Simulation summary

We ran B2GP-PLYP-D3(BJ)//ωB97X-D3(BJ) on the gas-phase dissociative electron attachment e⁻ + Zr(MeCp)Me(OMe) → Zr(MeCp)(OMe) + CH3⁻ (remark: not checked against measurements) and found that its 0 K thermochemical limit for the reaction is 3.04 eV.

When a Hf atom (bonded to 4 N, and to 2 Ru of the surface) of intact adsorbed Hf(NMe2)4 on Ru(0001), with a full layer of H in fcc hollows (coverage 0.99 per nm²) is calculated with RPBE ΔSCF on r²SCAN+rVV10 geometries (remark: not checked against measurements; partly dissociated, with a bond stretched by over 18%; a bond of the surface opens; less sure for a transition metal in a compound), the core-level Hf 4f7/2 binding-energy shift (relative to Hf bonded to 4 N in gaseous Hf(NMe2)4, after adding the adsorbate-free surface's work function) is 0.18 eV.

When the etch step *Zr + *OH + HF(g) + H2O(g) → *Zr-F + H2O(g) + H2O(g) (HF turning OH into H2O, with H2O as the proton's relay) on hydroxylated monoclinic ZrO2(-111), with 4.5 bridging OH per nm² (1.33 nm² cell) is calculated with r²SCAN+rVV10 (remark: not checked against measurements; no saddle was found; the barrier from the intact adsorbed state is unknown), the barrier height measured from the initial state of the reaction path is 0.00 eV and the overall barrier height with desorption, max(E$_{j}$ − E$_{i}$) for state j after state i is 1.88 eV.

When a substitutional Zn impurity (ZnSi) in silicon (Si) (charge -1, spin 1/2, about Cs symmetry, nucleus: Si with 4 Si at 2.36 Å, 5.94 Å from the atom with the most spin, mean of 2 alike) is calculated with DD-PBE0 on HSE06 geometries (remark: the isotropic part lacks core polarization), the isotropic hyperfine interaction with the ²⁹Si nucleus is -11.0 MHz and the anisotropic ²⁹Si hyperfine constant b (A∥ = a + 2b) is -4.22 MHz.

When the reaction AlH3* → Al vacancy + AlH3(g) at a top Al atom (originally bonded to 2 O and 2 F) on amorphous Al$_{2}$O$_{3}$ with 7.2×10¹⁴ F atoms/cm² (1.11 nm^2 surface supercell) is calculated with HSE06-D3(BJ)//r²SCAN+rVV10 (remark: not checked against measurements; a state may be metastable; one patch of a glass that a learned potential made; the surface is metastable, as it has a lower form), the desorption energy (E$_{des}$) of the etch product is 2.11 eV.

We ran r2SCAN meta-GGA on an O atom (neighbours Zn at 1.93 Å (which has 4 O), Zn at 1.99 Å (4 O), Zn at 2.00 Å (4 O), In at 2.14 Å (5 O); 2.71 Å from the defect) at interstitial H (charge -1; as H on metal; nearest metals Zn at 1.8 Å, In at 1.9 Å, Zn at 3.0 Å, Zn at 3.1 Å and In at 3.2 Å) in amorphous 4:2:3 indium-gallium-zinc oxide (remark: not checked against measurements; a learned potential made the glass; usually not the lowest form at this charge; without the cell's charged background, about 0.2 eV higher per unit of positive charge; with the core hole its sign may differ) and found that its O 1s BE shift (initial state only) vs. mean O BE of the defect-free film is 0.09 eV and its initial-state O 1s core-level shift (CLS) from the same atom's binding energy in the pristine structure is -0.43 eV.

We ran RPBE on r²SCAN+rVV10 geometries on one Hf atom on free-standing graphene with a divacancy (remark: not checked against measurements; leaving the opening costs more) and found that its ΔE‡ for passage through the sheet, relative to the landing site is 1.98 eV.

When Al replacing Ni at the coincidence heterointerface of NiAl(110) and the Ta-terminated (0001) face of WC-prototype TaN (1 antisite/1.51 nm², 13:20 surface-cell match, twist angle 16.1°, strain in TaN of 1.5% and -0.6%) is calculated with DFT (PBEsol) (remark: the same calculation in r2SCAN missed its lab check; an idealized interface, with no sites tried inside the TaN; the conductor would break within itself first), the Rice–Wang ΔW$_{sep}$ per antisite atom (TaN fracture surface, < 0 embrittling) is 0.10 eV.